First-principles data

r²SCAN gives Se-doped In2O3 (Ia-3, 4.17% of O sites substituted, 1.9×10²¹ cm⁻³) (periodic array of neutral dopants, at the undoped r2SCAN lattice, no spin-orbit coupling) (remark: not checked against measurements) a calculated centroid of the Se p-derived gap state above the VBM of 0.51 eV, a calculated lowest energy of the Se-derived p level in the gap, relative to the valence band maximum of 0.14 eV, a calculated selenium p gap-level top above the VBM of 0.77 eV, an occupied fraction of the Se p-like level inside the energy gap of 100 % and a Se localization of the in-gap Se-p level of 28 %.